{"formula": "TaBS", "sg": "No. 166", "xc": "LDA (VWN)", "calculated band gap E_g [eV]": 0.00}
{"formula": "MoSnSe₄", "sg": "No. 8", "xc": "DFT-HSE06", "calculated band gap E_g [eV]": 0.00}
{"formula": "RbHS", "sg": "No. 63", "case": "fixed KHS cell", "xc": "WC", "calculated band gap E_g [eV]": 3.07}
{"formula": "Y₂TbSi₆", "sg": "No. 166", "xc": "DFT-HSE06", "remark": "not the ground state", "calculated band gap E_g [eV]": 0.00}
{"formula": "Hg₃CdS₂Te₂", "sg": "No. 38", "xc": "DFT-PBEsol", "calculated band gap E_g [eV]": 0.00}
{"formula": "Al₄P₂AsSb", "sg": "No. 25", "xc": "DFT-HSE06", "calculated band gap E_g [eV]": 1.14}
{"formula": "ZnNi5V4O16", "sg": "C2/m", "xc": "DFT-HSE06", "calculated band gap E_g [eV]": 3.77}
{"formula": "CaCdTe₂", "sg": "No. 123", "xc": "DFT-HSE06", "calculated band gap E_g [eV]": 0.00}
{"formula": "FeB₂", "sg": "No. 191", "case": "fixed MoB₂ cell", "xc": "PBEsol+DMFT", "calculated band gap E_g [eV]": 0.00}
{"formula": "Sc₂As", "sg": "No. 129", "xc": "DFT-r2SCAN", "calculated band gap E_g [eV]": 0.00}
{"formula": "Cd₃Sn₂Se₂Te₃", "sg": "No. 160", "xc": "r2SCAN+rVV10", "calculated band gap E_g [eV]": 0.00}
{"formula": "CdO", "sg": "No. 223", "expt.": "CdO (Fm-3m): optical gap = 2.5 eV", "xc": "GW (G0W0@HSE06)", "calculated band gap E_g [eV]": 1.65}